Calculated properties

Compound, System, Functional, Remark, Result
"H-passivated Si₀.₅Ge₀.₅(001)-2×1, except at the reaction site", "reaction Si2H6(g) → SiH3* + SiH3* (dissociative adsorption) at the two atoms of one dimer (bare Si and bare Si), A = 2.46 nm² per surface cell", transition-state theory on ωB97M-V//r²SCAN+rVV10, r2SCAN+rVV10 missed its lab check on barriers; one random arrangement of the alloy, "log₁₀ of the first-order rate constant for reaction from the adsorbed state, in s⁻¹, at 800 °C 9.8; log₁₀ of the first-order rate constant for reaction from the adsorbed state, in s⁻¹, at 1000 °C 10.2"
OH-covered a-SiO₂ with 4.1 OH sites per nm², "reaction O-H* + Si2H6 → O-SiH2(SiH3)* + H2 (first ligand exchange), in-plane supercell area of 1.45 nm²", transition-state theory on HSE06-D3(BJ)//r²SCAN+rVV10 with a ωB97M-V cluster correction, r2SCAN+rVV10 missed its lab check on barriers; one patch of a glass that a learned potential made, log10 of the first-order rate constant in s⁻¹ for barrier crossing from the adsorbed state at 300 °C -4.2; log10 of the first-order rate constant in s⁻¹ for barrier crossing from the adsorbed state at 400 °C -2.0
hydrogen-passivated silicon (001) 2×1 surface at −1.5% strain parallel to the surface, "reaction H* + H* → H2(g) (recombinative desorption; both atoms leave one Si atom) with both atoms from the first of two neighbouring top atoms that aren't dimerised (SiH-H and SiH-H), A = 2.29 nm² per surface cell", transition-state theory on rev-vdW-DF2//r²SCAN+rVV10, r2SCAN+rVV10 missed its lab check on barriers; a higher saddle may lie on the way, "log k (base 10, s⁻¹), 400 °C 1.1; log k (base 10, s⁻¹), 600 °C 4.3; log k (base 10, s⁻¹), 800 °C 6.3; log k (base 10, s⁻¹), 1000 °C 7.7"